C8H3BrO4Zn (space group #14) | r2SCAN+rVV10 | O 2p electron count per atom (filled states): 4.8 | occupied O 2p band center relative to the valence band maximum: -3.51 eV | Br 4p electron count per atom (filled states): 5.0 | occupied Br 4p band center relative to the valence band maximum: -1.91 eV
AlAuCaMg (space group #38) | DFT-r2SCAN | Au 5d electron count per atom (filled states): 9.7 | gold 5d band centre (filled states only, Fermi level at zero): -5.42 eV | Al 3p electron count per atom (filled states): 3.0 | aluminum 3p band centre (filled states only, Fermi level at zero): -2.49 eV